Simulation summary

According to LDA, ThSi2-type YSi2 (I41/amd) has a density of states N(E) averaged over approximately E_F ± 0.2 eV of 0.437 states/eV per atom.
According to GGA-PBEsol, Ta2RuCo (P4/mmm) has an E_f of -0.21 eV/atom.